Simulation summary

rev-vdW-DF2 gives H2 adsorbed on Al/Ni-terminated NiAl(110) precovered with 7.5 Cl per nm² (0.94 nm² cell) (remark: this method missed its lab check on clean surfaces; it binds differently on the clean surface) a change in adsorption energy relative to the clean surface (positive = weaker binding) of -0.16 eV.